{"compound": "diamond cubic Si", "space_group": "Fd-3m", "system": "Fe interstitial complexed with a substitutional Ga impurity, spin-polarized, total moment 4 μB at charge state +1 and 3 μB at charge state 0", "method": "DFT-HSE06", "remark": "the carrier changes its orbital on the way; from an extrapolated curve; such barriers missed their lab check, and real ones can be far lower", "classical capture barrier from the configuration-coordinate curves (electron capture at charge +1) [eV]": 1.74, "classical capture barrier from the configuration-coordinate curves (hole capture at charge 0) [eV]": 0.10}